Al1 As5 Ga6 Sb2 [R3m, No. 160], Cd(Al), 1 in 4 / DFT (PBEsol) (remark: doubtful: the moment doesn't fit the electron count, so bands are partly filled on this k-mesh) / net spin magnetisation per cell 0.630 μB / highest spin moment of any atom 0.075 μB
Au1 Mn1 O3 [P21/m, No. 11], v(O)^0 (next to 1 Au and 2 Mn), 30-atom cell / DFT (PBEsol) (remark: not the ground state; doubtful: it relaxed to a cell whose proportions differ from the given one's by over 8%) / net spin magnetisation per cell 21.96 μB / highest spin moment of any atom 3.275 μB
As1 Ga1 In5 P5 [Pmm2, No. 25], v(P)^0 (site 4 of 5), 24-atom cell / DFT (PBEsol) (remark: doubtful: the moment doesn't fit the electron count, so bands are partly filled on this k-mesh) / net spin magnetisation per cell 0.527 μB / highest spin moment of any atom 0.062 μB
Al4 O10 Ti1 Zr1 [Amm2, No. 38], v(Al)^0 (site 2 of 2), 48-atom cell / optB88-vdW / net spin magnetisation per cell 3 μB / highest spin moment of any atom 0.671 μB
Ba1 K2 S4 Th1 [P2/m, No. 10], Ba(i)^0, 32-atom cell / r2SCAN meta-GGA (remark: doubtful: the moment doesn't fit the electron count, so bands are partly filled on this k-mesh) / net spin magnetisation per cell 1.445 μB / highest spin moment of any atom 0.212 μB
Pt2 S8 Sn1 Ti1 [P3m1, No. 156], Sn(i)^0, 36-atom cell / rVV10 (remark: doubtful: the moment doesn't fit the electron count, so bands are partly filled on this k-mesh) / net spin magnetisation per cell 1.625 μB / highest spin moment of any atom 0.403 μB
InGaSSe, Mg substituting for Ga in a sheet, 1 in 9 / SOGGA / net spin magnetisation per cell 1 μB / highest spin moment of any atom 0.188 μB
nickel orthovanadate [Cmce, No. 64], Mo(V), 1 in 4 / r2SCAN meta-GGA / net spin magnetisation per cell 11 μB / highest spin moment of any atom 1.634 μB
Ag1 Cu2 P1 S4 [Pmn21, No. 31], Pt(Cu), 1 in 8 / r2SCAN meta-GGA / net spin magnetisation per cell 1 μB / highest spin moment of any atom 0.350 μB
Ba1 Ni1 O8 Se2 [R-3, No. 148], Br(O) (3-fold site), 1 in 32 / DFT (PBEsol) (remark: doubtful: the cell isn't fully relaxed) / net spin magnetisation per cell 9 μB / highest spin moment of any atom 1.603 μB
C4 Cd1 Hg1 N4 S4 [I-4, No. 82], P(S), 8.33% P / vdW-DF2 / net spin magnetisation per cell 1 μB / highest spin moment of any atom 0.348 μB
Ag1 Au2 Cs1 Se2 [C2/m, No. 12], Se(Ag)^0, 36-atom cell / r2SCAN+D3(BJ) (remark: doubtful: the moment doesn't fit the electron count, so bands are partly filled on this k-mesh) / net spin magnetisation per cell 0.818 μB / highest spin moment of any atom 0.257 μB
Br3 Gd5 O10 Se2 [C2/m, No. 12], Sb(Se), 1 in 4 / DFT (PBEsol) (remark: doubtful) / net spin magnetisation per cell 71 μB
cristobalite-like germanium(IV) selenide [I-42d, No. 122], Rh(Ge), 1 in 10 / r2SCAN meta-GGA / net spin magnetisation per cell 0.999 μB / highest spin moment of any atom 0.491 μB
alpha-quartz silicon(IV) oxide, Na(Si), 5.56% Na / DFT (PBEsol) (remark: doubtful: the cell's symmetry or starting geometry may have kept it from a lower structure) / net spin magnetisation per cell 3 μB / highest spin moment of any atom 0.485 μB
hexagonal lanthanum sesquioxide [P-3m1, No. 164], Pb(La), 1 in 18 / r2SCAN+rVV10 / net spin magnetisation per cell 1 μB / highest spin moment of any atom 0.148 μB
chalcopyrite zinc silicon diarsenide [I-42d, No. 122], Mn(Zn), 1 in 10 / DFT (PBEsol) / net spin magnetisation per cell 5 μB / highest spin moment of any atom 3.954 μB
LiTlCl4 [C2/m], neutral Cl vacancy (next to 2 Li and 1 Tl), 36-atom cell / r2SCAN+D3(BJ) (remark: doubtful: the moment doesn't fit the electron count, so bands are partly filled on this k-mesh) / net spin magnetisation per cell 0.500 μB / highest spin moment of any atom 0.136 μB
chalcopyrite silver indium disulfide [I-42d, No. 122], Se(In), 1 in 8 / vdW-DF-cx (remark: doubtful) / net spin magnetisation per cell 0.329 μB / highest spin moment of any atom 0.103 μB
InAlAsSb [R3m], Zn substituting for In (next to 1 As and 3 Sb), 1 in 8 / DFT (PBEsol) (remark: doubtful: the moment doesn't fit the electron count, so bands are partly filled on this k-mesh) / net spin magnetisation per cell 0.532 μB / highest spin moment of any atom 0.046 μB
C2 Mn1 Ru1 Y1 [I-4m2, No. 119], Co(Ru), 1 in 5 / SOGGA (remark: doubtful) / net spin magnetisation per cell 3.484 μB
PGO [P3, No. 143], Bi(Pb) (site 7 of 9), 1 in 15 / r2SCAN+rVV10 (remark: doubtful) / net spin magnetisation per cell 0.500 μB / highest spin moment of any atom 0.009 μB
Al3 Co3 Cu1 [R3m, No. 160], Hg(Al) (next to 6 Al and 6 Co), 8.33% Hg / optPBE-vdW (remark: doubtful: the result may have an error that comes from the set-up or the analysis) / net spin magnetisation per cell 13.82 μB
InGaAl2P4 [Amm2], neutral Al vacancy, 32-atom cell / DFT-LDA (remark: doubtful: the moment doesn't fit the electron count, so bands are partly filled on this k-mesh) / net spin magnetisation per cell 0.819 μB / highest spin moment of any atom 0.283 μB
Co2 F6 Fe1 [P-31m, No. 162], Al(Co), 1 in 6 / r2SCAN meta-GGA / net spin magnetisation per cell 1.797 μB / highest spin moment of any atom 3.599 μB
Cs2 F6 Na1 Tl1 [Fm-3m, No. 225], Si(Tl), 1 in 4 / DFT (PBEsol) (remark: doubtful: the k-mesh, or the interpolation on it, may be too coarse) / net spin magnetisation per cell 0.395 μB / highest spin moment of any atom 0.031 μB
Cl6 Mn1 Na2 Pb1 [R3, No. 146], Sb(Mn), 1 in 4 / r2SCAN+rVV10 / net spin magnetisation per cell 16 μB / highest spin moment of any atom 4.562 μB
chalcopyrite silver aluminum ditelluride, vanadium dopant on an aluminum site, 1 in 8 / r2SCAN+rVV10 / net spin magnetisation per cell 2 μB / highest spin moment of any atom 2.080 μB
La3 O3 Sb1 [C2/m, No. 12], Ge(Sb), 25% Ge / DFT-LDA (remark: doubtful) / net spin magnetisation per cell 0.001 μB / highest spin moment of any atom 0.000 μB
Ge1 Hf2 O8 Si1 [C2, No. 5], La(Hf) (site 1 of 2), 1 in 4 / mBJ / net spin magnetisation per cell 1 μB / highest spin moment of any atom 0.364 μB
CuAu-ordered copper indium disulfide [P-4m2, No. 115], Pt(In), 1 in 8 / PBEsol+SOC (remark: doubtful) / net spin magnetisation per cell 0.245 μB / highest spin moment of any atom 0.075 μB / largest single-atom μ_orb (magnitude) 0.027 μB
O6 Ru2 Sr1 [P-31m, No. 162], Ir(Ru), 1 in 6 / mBEEF / net spin magnetisation per cell 1 μB / highest spin moment of any atom 1.793 μB